Calculated properties

Crystal & Space group & Theory & Formation enthalpy [eV atom⁻¹] \\
\hline
C8H10N4O4 & P-1 & r²SCAN+rVV10 & -0.34 \\